crystal & system & theory & remark & ¹⁷O NMR quadrupolar coupling parameter C_Q [MHz] \\
\hline
amorphous InGaZnO4 with a low mass density of 5.53 g cm⁻³ & O atom (bonded to 2 In and 1 Ga; 3.45 Å from the defect) at an O vacancy holding two H (charge 0; as two H on metals; the missing O was bonded to 4 In; nearest metals In at 2.1 Å, In at 2.3 Å, In at 2.3 Å, In at 2.5 Å and Zn at 3.5 Å) & LAK on r2SCAN geometries & such values missed their lab check; a learned potential made the glass; the structure isn't a minimum in HSE06 & 4.55 \\